Compound; Theory; Remark; E(dimer) − 2E(monomer), per dimer [eV]
gaseous GaFBr2; r²SCAN+rVV10; -; -1.71
gaseous In(CH3)3; rev-vdW-DF2//r²SCAN+rVV10; only r2SCAN+rVV10 has a lab check's verdict; -0.30
gaseous Al(C2H5)3; ωB97M-V//r²SCAN+rVV10; only r2SCAN+rVV10 has a lab check's verdict; -1.00